{"formula": "MoCr2ZrN4", "sg": "P3m1, no. 156", "xc": "r2SCAN meta-GGA", "remark": "not the ground state", "computed bandgap [eV]": 0.00}
{"formula": "NbWO4", "sg": "Cmmm, no. 65", "xc": "GGA-PBE", "density [g/cm³]": 8.096, "nearest-neighbor distance averaged over all atoms [Å]": 2.009, "cell length a [Å]": 7.034, "cell length b [Å]": 7.101, "length of lattice vector c [Å]": 2.798}